Calculated properties

We ran DFT-HSE06 on Mn2Rh3Bi (P-3m1) and found that its average DOS within approximately ±0.2 eV of the Fermi level is 0.201 states/eV per atom, its spin polarization near E_F is 65.59 % and its largest atomic spin magnetic moment is 4.189 Bohr magnetons.